Q: What does r²SCAN ΔSCF on r²SCAN+rVV10 geometries give for a surface Hf atom (bonded to 6 O, and to Cl of the adsorbate; 1.1 Å below the adsorbate-free surface's top heavy atom) beside reacted AlCl3 (split into AlCl2 (on Hf and O) and Cl (on Hf)) on bare monoclinic HfO2(001) (coverage 0.95 per nm²) (remark: its lab check passed, but had no case like this; the surface is metastable, as it has a lower form; its calibration, in a metal, may not carry over; other products may be lower; less sure for a transition metal in a compound)?
A: The core-level Hf 4f7/2 binding energy (from the vacuum level of the adsorbate-free surface, calibrated to one measured line) is 22.27 eV.